Computed values

Nb2PtGa3 (space group P63/mmc) was studied in HSE06 hybrid DFT (remark: doubtful: it includes the strain energy of another functional's geometry), where its formation energy from the elements equals -0.63 eV atom⁻¹.
Within TM, ZrTiSi4 (space group Pmma) (remark: doubtful: it includes the strain energy of another functional's geometry) is found to have a formation energy from the elements of -0.76 eV atom⁻¹.